Calculated properties

trigonal GaGeSb [P-3m1], Si substitutional on Ge (Si_Ge), 1/8 substitution
functional: GGA-PBEsol
mean density of states in a window of roughly ±0.4 eV centred on EF: 0.102 states/eV per atom

PdNiAuIn2 [P3m1], neutral Au-on-Ni antisite (next to 1 Au, 7 In and 3 Ni), 30-atom cell
functional: r²SCAN
mean density of states in a window of roughly ±0.4 eV centred on EF: 0.414 states/eV per atom

BaAg6P2 [P4/mmm], neutral P vacancy, 36-atom cell
functional: r2SCAN-L
mean density of states in a window of roughly ±0.4 eV centred on EF: 0.247 states/eV per atom

cubic GaCo2Fe [Fm-3m], Ir substitutional on Co (Ir_Co), 1/16 substitution
functional: r²SCAN
mean density of states in a window of roughly ±0.4 eV centred on EF: 0.439 states/eV per atom
spin polarization near EF: -15.16 %
total magnetic moment per cell: 41.21 μ_B
largest single-site spin moment (m_max): 2.993 μ_B

monoclinic Zr2Hf4CN5 [C2/m], O substitutional on N (O_N) (site 2 of 3), 1/15 substitution
functional: r²SCAN
mean density of states in a window of roughly ±0.4 eV centred on EF: 0.274 states/eV per atom

monoclinic Ga3InN2Sb2 [C2], Cd substitutional on In (Cd_In), 1/4 substitution
functional: DFT-LDA
mean density of states in a window of roughly ±0.4 eV centred on EF: 0.229 states/eV per atom

hexagonal RuCaO3 [P6_322]
functional: DFT-LDA
mean density of states in a window of roughly ±0.4 eV centred on EF: 0.554 states/eV per atom

monoclinic AlSbSe4 [C2/m], neutral vacancy on the Al sublattice (V_Al), 36 atoms per supercell
functional: optB88-vdW
mean density of states in a window of roughly ±0.4 eV centred on EF: 0.360 states/eV per atom

orthorhombic Ni2Zr2GeSb [Fdd2], Hf substitutional on Zr (Hf_Zr), 1/8 substitution
functional: GGA-PBEsol
mean density of states in a window of roughly ±0.4 eV centred on EF: 0.397 states/eV per atom

tetragonal In3PdSc4 [P4/mmm]
functional: HISS
mean density of states in a window of roughly ±0.4 eV centred on EF: 0.506 states/eV per atom

orthorhombic Cu3RuLa4 [Pmm2], Zn substitutional on Cu (Zn_Cu) (next to 7 La and 2 Ru), 1/12 substitution
functional: GGA-PBEsol
mean density of states in a window of roughly ±0.4 eV centred on EF: 0.888 states/eV per atom

PdVTe4, Fe substitutional on vanadium (Fe_V) in a sheet, 1/6 substitution
functional: GGA-PBEsol
mean density of states in a window of roughly ±0.4 eV centred on EF: 0.621 states/eV per atom
spin polarization near EF: 3.87 %
largest single-site spin moment (m_max): 1.099 μ_B